Q: What does DFT (PBEsol) give for a (110) slab of Mo4 Nb4 W3 (around 9 Å in thickness, indices relative to the ordered structure's axes)?
A: The lattice constant a is 2.759 angstrom, the cell length b is 14.49 angstrom, the average nearest-neighbour interatomic distance is 2.656 angstrom and the vertical distance between the top and bottom atoms is 8.130 angstrom.

Q: What does HISS give for an isolated sheet of Ga1 In1 S1 Te1 (remark: doubtful)?
A: The ionisation energy is 5.83 eV.